Q: What does PET-OMat-S (machine-learned potential) give for CaC₆ (calcium carbide) [P6₃/mmc, no. 194]?
A: The elastic constant C44 is 24.20 GPa and the Poisson's ratio (Hill average) is 0.229.

Task: estimate the r²SCAN result for the (010) facet of Ba₃NF₃ [P2₁/m, no. 11] (10.0 Å thick).
Answer: ionization energy 2.13 eV

Q: What does HSE06 give for a neutral vacant strontium site (Vac_{Sr}) in intermetallic SrMgAl₃ [I-4m2, no. 119] (supercell of 45 atoms)?
A: The density of states within about 0.4 eV of the Fermi level is 0.254 states/eV per atom.

Q: What does HSE06 give for the (10-10) facet of intermetallic ZrNbMn₄ [P-3m1, no. 164] (12.5 Å thick)?
A: The work function is 3.85 eV.